compound  symmetry  method  result
SrInP  P3m1, no. 156  PET-OMat-S (machine-learned potential)  G<sub>H</sub> 27.32 GPa; Hill Young's modulus E<sub>H</sub> 66.12 GPa; C11 74.95 GPa; C12 20.19 GPa; C13 21.47 GPa; C33 66.15 GPa
W<sub>4</sub>Mo<sub>3</sub>  R-3m, no. 166  MACE-MPA-0 (machine-learned potential)  G<sub>H</sub> 139.0 GPa; Hill Young's modulus E<sub>H</sub> 367.5 GPa; C11 520.4 GPa; C12 244.1 GPa; C13 263.7 GPa; C33 510.6 GPa
Li2MgHgAs2  P-4m2  SOGGA  G<sub>H</sub> 32.11 GPa; Hill Young's modulus E<sub>H</sub> 79.97 GPa; C11 100.5 GPa; C12 25.61 GPa; C13 32.37 GPa; C33 89.38 GPa
In<sub>2</sub>GaSb<sub>3</sub>  Imm2, no. 44  PET-OMAD-S (machine-learned potential)  G<sub>H</sub> 22.09 GPa; Hill Young's modulus E<sub>H</sub> 56.90 GPa; polycrystalline Poisson's ratio ν (Hill average) 0.288; Vickers hardness H<sub>V</sub> from an empirical formula 3.336 GPa; polycrystalline longitudinal elastic wave velocity v<sub>l</sub> 3.619 km s⁻¹; isotropic aggregate V<sub>S</sub> 1.974 km s⁻¹
ordered Zn<sub>0.4</sub>Cd<sub>0.6</sub>Te  I-4m2, no. 119  vdW-DF2  G<sub>H</sub> 13.58 GPa; Hill Young's modulus E<sub>H</sub> 35.96 GPa; C11 51.43 GPa; C12 18.85 GPa; C13 29.97 GPa; C33 47.16 GPa
Pb<sub>4</sub>CdS<sub>3</sub>Se<sub>2</sub>  I4mm, no. 107  PBEsol  G<sub>H</sub> 26.22 GPa; Hill Young's modulus E<sub>H</sub> 68.13 GPa; C11 93.96 GPa; C12 55.64 GPa; C13 19.35 GPa; C33 132.5 GPa
Sb<sub>4</sub>Te<sub>4</sub>SeS  P2/m, no. 10  MACE-MPA-0+D3(BJ) (machine-learned potential)  G<sub>H</sub> 17.74 GPa; Hill Young's modulus E<sub>H</sub> 44.83 GPa; polycrystalline Poisson's ratio ν (Hill average) 0.264; polycrystalline longitudinal elastic wave velocity v<sub>l</sub> 2.975 km s⁻¹; isotropic aggregate V<sub>S</sub> 1.686 km s⁻¹; elastic-constant Debye temperature T<sub>D</sub> 180.6 K
V<sub>2</sub>Cu<sub>2</sub>C  R-3m, no. 166  PET-OMat-S (machine-learned potential)  G<sub>H</sub> 76.81 GPa; Hill Young's modulus E<sub>H</sub> 197.6 GPa; C11 270.2 GPa; C12 88.11 GPa; C13 103.3 GPa; C33 258.4 GPa